Calculated properties

Q: What does HSE06 (relaxed in HSE06) give for substitutional F on the O site in amorphous Ga-Zn-O (Ga:Zn = 2:1) (at an O site originally bonded to Ga at 1.82 Å, Ga at 1.95 Å, Zn at 1.98 Å) (remark: a learned potential made the glass; not checked against measurements; one site in one model)?
A: The reaction energy for filling the oxygen vacancy with ½F2 (charge state 0 → +1, Fermi level at the CBM, negative if favorable) is -3.84 eV and the reaction energy for filling the oxygen vacancy with ½F2 (charge state +2 → +1, Fermi level at the CBM, negative if favorable) is -4.76 eV.

Q: What does DFT (r2SCAN) give for chlorine incorporated in place of oxygen in a low-density amorphous InGaZnO4 network (mass density 5.53 g/cm³) (at an O site originally bonded to Ga at 1.81 Å, Ga at 1.90 Å, In at 2.14 Å) (remark: a learned potential made the glass; not checked against measurements; one site in one model)?
A: The reaction energy for filling the oxygen vacancy with ½Cl2 (charge state 0 → +1, Fermi level at the CBM, negative if favorable) is -2.21 eV and the reaction energy for filling the oxygen vacancy with ½Cl2 (charge state +2 → +1, Fermi level at the CBM, negative if favorable) is -1.51 eV.